First-principles data

Calculations on Tb5GeSi2 in I4/mcm (no spin) with r²SCAN yield an average volume per atom of 24 Å3/atom. Calculations on Ag2CuAsS4 in I-42m with r²SCAN yield an average volume per atom of 21 Å3/atom.